{"formula": "MoRuSi", "sg": "Pnma", "xc": "DFT (r2SCAN)", "permittivity at 633 nm (ε1)": 6.1, "permittivity at 633 nm (ε2)": 37}
{"formula": "Sr2Sn3", "sg": "P4/mbm", "xc": "DFT (r2SCAN)", "permittivity at 633 nm (ε1)": -5.5, "permittivity at 633 nm (ε2)": 18}
{"formula": "La6InSb", "sg": "P4/mmm", "xc": "DFT (r2SCAN)", "permittivity at 633 nm (ε1)": -13, "permittivity at 633 nm (ε2)": 18}
{"formula": "Hf4MoGe3", "sg": "I4/mcm", "xc": "DFT (r2SCAN)", "permittivity at 633 nm (ε1)": 3.5, "permittivity at 633 nm (ε2)": 17}
{"formula": "Ba2Zn2Bi3", "sg": "Cmcm", "xc": "r²SCAN+rVV10", "permittivity at 633 nm (ε1)": 6.7, "permittivity at 633 nm (ε2)": 22}
{"formula": "TaCo", "sg": "P63/mmc", "xc": "DFT (r2SCAN)", "permittivity at 633 nm (ε1)": 0.16, "permittivity at 633 nm (ε2)": 27}
{"formula": "Y4CuAl3", "sg": "P4/mmm", "xc": "DFT (r2SCAN)", "permittivity at 633 nm (ε1)": 2.5, "permittivity at 633 nm (ε2)": 23}
{"formula": "LaInGe", "sg": "Cmcm", "xc": "DFT (r2SCAN)", "permittivity at 633 nm (ε1)": 7.3, "permittivity at 633 nm (ε2)": 21}